DFT results

Crystal	Symmetry	Functional	Remark	Result
monoclinic LuOF	P2₁/c	r2SCAN meta-GGA	-	volume per atom 13.3 A^3/atom
TaFeAuAl	F-43m	r2SCAN meta-GGA	not the ground state	DOS within ~0.2 eV of EF 0.451 states/eV per atom; mean carrier speed at the Fermi energy 4.677 10⁵ m/s; spin polarisation near the Fermi level -44.51 %; maximum atom-resolved spin moment 2.260 μB